Computed values

Crystal  Symmetry  Functional  Result
AgAsO4  C2/c  r2SCAN shifted to the HSE06 gap  refractive index at 589 nm (along b) 2.07; refractive index at 589 nm (at 48° from a) 2.35; refractive index at 589 nm (at 41° from c) 2.48
Li7OF5  Cmcm  r2SCAN  r2SCAN gap without the coupling 5.15 eV
Ru2FeZrC  P4/mmm  r2SCAN  colour CIELAB (L*) 78; colour CIELAB (a*) 0.00; colour CIELAB (b*) 0.00; colour CIELAB (C*) 0.00
Na2Cu3(SeO3)4·4H2O  P2_1/c  r2SCAN+U  largest spin moment within a sphere 0.75 μB; best other order less best altermagnet -2.7 meV per magnetic atom
CuPd6Co2  Fmmm  r2SCAN  elastic constant (C44) 89.9 GPa; elastic constant (C55) 94.9 GPa; elastic constant (C66) 86.7 GPa
Pr2Co2I  P63/mmc  r2SCAN+rVV10  wavelength (dip in reflectance) 690 nm; reflectance (dip in reflectance) 42 %
Ag(NO3)2 (silver(II) nitrate)  P2_1/c  r2SCAN+rVV10  electron mass within layers 2.2 m_e; electron density of states mass 4.9 m_e; effective density of conduction states at 300 K 2.7e+20 per cm³; distance to the next conduction band of its spin 0.30 eV; distance to the conduction bottom of the other spin 2.69 eV; hole mass 3.3 m_e
Ga2SiF6  Pnnm  r2SCAN  elastic constant (C11) 21.6 GPa; elastic constant (C12) 5.1 GPa; elastic constant (C13) 9.7 GPa; elastic constant (C22) 21.3 GPa; elastic constant (C23) 13.1 GPa; elastic constant (C33) 34.1 GPa